Calculated properties

We ran r2SCAN with hybrid band edges on an a-Al₂Zr₂O₇/GaN stack (remark: a learned potential made the glass) and found that its ΔE_v (barrier for holes) is 1.29 eV.